Ti3Nb2Ge3 (Cm), interstitial He (He_i) by r2SCAN => binding energy of a single interstitial He atom -1.83 eV, change in cell volume induced by one extra helium atom 3.9 Å³, ΔM_tot of the cell on adding one He atom 0.00 μB
YZrNi2 (Pmn21), interstitial He by r2SCAN => binding energy of a single interstitial He atom -1.91 eV, change in cell volume induced by one extra helium atom 4.9 Å³, ΔM_tot of the cell on adding one He atom 0.00 μB
Ti4N5 (C2/m), interstitial He (He_i) by r2SCAN => binding energy of a single interstitial He atom -1.07 eV, change in cell volume induced by one extra helium atom 2.1 Å³, ΔM_tot of the cell on adding one He atom 0.00 μB